Simulation summary

formula	symmetry	system	method	remark	result	lab value
Co2NiPdSi4	P1	2 + 2 superlattice	DFT (PBEsol)	-	energy of formation -0.6 eV per atom	-
HgCdTe₂	P4/nmm, No. 129	2/2 superlattice	AM05	-	volume 27 Å³ per atom	-
SiSe₂	I4̄2d, No. 122	-	CAM-B3LYP	-	calculated band gap 6.3 eV	SiSe2 (phase not stated): band gap 2.4 eV
Co₂AsTe₂	-	atomically thin sheet	HSE06+D3(BJ)	doubtful	work function 5.0 eV	-
B2 AlPd	Pm3̄m, No. 221	-	RPA@r2SCAN	-	energy of formation -0.9 eV per atom	AlPd (phase not stated): formation enthalpy -39 kcal/mol (298 K)
LuY	P3̄m1, No. 164	4/4 superlattice	DFT (PBEsol)	-	density of states within about 0.4 eV of the Fermi level 1.560 states/eV per atom	-
AlZnCu₂Sc₄	R3̄m, No. 166	-	TASK	-	density of states within about 0.4 eV of the Fermi level 0.603 states/eV per atom	-
CrPt	P4/mmm	-	PBEsol+DMFT	-	largest lasting moment of a d shell in the paramagnet 1.566 μB; largest instantaneous moment of a d shell 2.574 μB; mass enhancement of the quasiparticles 2.865	-
CdAgCuAuSc₄	R3m, No. 160	1/1 superlattice	optB88-vdW	doubtful: it includes the strain energy of another functional's geometry	energy of formation -0.5 eV per atom	-
Cd₂Cs₂PSb	P4mm, No. 99	-	PET-OMat-S (machine-learned potential)	-	shear modulus (Hill average) 10.85 GPa; Young's modulus (Hill average) 26.53 GPa; elastic constant C11 39.25 GPa; elastic constant C12 9.18 GPa; elastic constant C13 9.53 GPa; elastic constant C33 17.97 GPa	-
ZnAuPtNi	P4/mmm, No. 123	2/2 superlattice	AM05	-	density of states within about 0.4 eV of the Fermi level 0.861 states/eV per atom; spin polarisation near the Fermi level -18.07 %; largest spin moment on one atom 0.495 μB	-
GaAlN₂	P3m1, No. 156	1/1 superlattice	r2SCAN meta-GGA	-	volume 11 Å³ per atom	-
AgAu	R3̄m, No. 166	-	vdW-DF-C09	-	density of states within about 0.4 eV of the Fermi level 0.266 states/eV per atom	-
SnFe₄Mn₂Si	P4/nmm, No. 129	2/2 superlattice	rMS-RPBEl	doubtful: the average over energy may be far from the value at the Fermi level itself, and can even change the other way	spin polarisation near the Fermi level 67.48 %	-
NbTaS₄	P6̄m2, No. 187	3/3 superlattice	r2SCAN+D3(BJ)	-	density of states within about 0.4 eV of the Fermi level 0.653 states/eV per atom	-
Ir2CoNi	I-4m2	-	DFT (PBEsol)	-	elastic constant C33 535.5 GPa; elastic constant C44 220.1 GPa; Poisson's ratio (Hill average) 0.274; longitudinal speed of sound in a polycrystal 5.707 km/s; transverse speed of sound in a polycrystal 3.186 km/s; elastic Debye temperature 459.2 K	-